Task: estimate the DD-PBE0 on HSE06 geometries result for Ir at the Al position (Ir(Al)) in aluminum nitride (charge 0, spin 1, about C3v symmetry, nucleus: Ir with 4 N at 2.06 to 2.07 Å, part of the defect and with the most spin) (remark: transition-metal guests' couplings missed their lab check; the orbital term is left out, and may be large; the isotropic part lacks core polarization).
Answer: anisotropic ¹⁹³Ir hyperfine constant b (A∥ = a + 2b) -21.2 MHz

Q: What does HSE give for Ir on Si's site in beta-Si3N4 (P63/m) (charge -2, spin 1/2, about C1 symmetry, nucleus: Ir with 5 N at 2.01 to 2.43 Å, part of the defect and with the most spin) (remark: transition-metal guests' couplings missed their lab check; the ground state is unsure; the orbital term is left out, and may be large; the isotropic part lacks core polarization; in a test radical the isotropic part was over 25% off the all-electron value)?
A: The anisotropic ¹⁹³Ir hyperfine constant b (A∥ = a + 2b) is 25.5 MHz.

Task: estimate the PBEsol on HSE06 geometries result for Ir at the Ga position (Ir(Ga)) in gallium nitride (charge -1, spin 3/2, about C3v symmetry, nucleus: Ir with 4 N at 2.11 to 2.14 Å, part of the defect and with the most spin) (remark: transition-metal guests' couplings missed their lab check; the orbital term is left out, and may be large; the isotropic part lacks core polarization).
Answer: anisotropic ¹⁹³Ir hyperfine constant b (A∥ = a + 2b) 1.19 MHz